First-principles data

Q: What does r2SCAN give for monoclinic MgGa2C2 in P21/m, No. 11?
A: The net magnetization is 0.0 Bohr magnetons per atom.

Q: What does r2SCAN+U+rVV10 give for CoSbO2(PO4) in Fddd?
A: The D_calc is 4.97 g cm⁻³ and the energy above the lowest-energy combination of other phases is 103 meV per atom.